Simulation summary

Task: estimate the r²SCAN+rVV10 result for the band of the Mo-O stretch of O bonded to Mo (mixed with the Si-O stretch of O bonded to Mo and Si; the higher in wavenumber of 2 such; one mode per cell) at the reacting site after the step O-MoOCl3* + H → O-MoOCl2* + HCl (earlier: MoOCl4 binds at O-H and loses Cl as HCl) on Q³ α-cristobalite SiO2(101) surface (4.9 SiOH nm⁻²) (1.6 nm² supercell) (remark: not checked against measurements; the product may have lower forms).
Answer: infrared intensity (per cell, field normal to the surface) 110 km/mol

Task: estimate the DFT-PBEsol result for the band of the antisymmetric Mo-F stretch of F bonded to Mo (2 modes per cell) at the reacting site after the step N-MoF5* + N2H4 → N-MoF4(NHNH2)* + HF (earlier: MoF6 binds at N-H and loses F as HF; one surface proton had also moved) on β-Si3N4(0001) with 6.0 NH2/nm² and 6.0 NH/nm² (1.5 nm² supercell) (remark: not checked against measurements; the product may have lower forms; less sure, as it couples to atoms that were held).
Answer: infrared intensity (per cell, field normal to the surface) 57 km/mol

Task: estimate the DFT-PBEsol result for the band of the antisymmetric Si-Cl stretch of Cl bonded to Si (one mode per cell) at the reacting site after the step SiHCl3(g) → SiHCl2* + Cl* (at two neighbouring top atoms (bare Si and bare Si)) on Si(111) slab with H atoms on the remaining surface sites (1.2 nm² supercell) (remark: not checked against measurements; the product may have lower forms).
Answer: infrared intensity (per cell, field normal to the surface) 1.2 km/mol